Computed values

According to r²SCAN, a Ga atom (bonded to 4 O; 3.77 Å from the defect) at interstitial H (charge -1; as H on metal; nearest metals Ga at 1.6 Å, Ga at 2.5 Å, In at 2.7 Å, Ga at 3.2 Å and Ga at 3.8 Å) in underdense amorphous InGaZnO4 of density 5.24 g/cm³ (remark: not checked against measurements; a learned potential made the glass; usually not the lowest form at this charge; without the cell's charged background, about 0.2 eV higher per unit of positive charge; with the core hole its sign may differ) has an initial-state Ga 1s core-level shift (CLS) from the mean Ga binding energy in the defect-free film of 0.41 eV and an initial-state ΔBE(Ga 1s) vs. the same atom without the defect of 0.06 eV.